Sr3Fe3TaSi2O14 (P321) by PBE0 → theoretical VBM–CBM gap 4.95 eV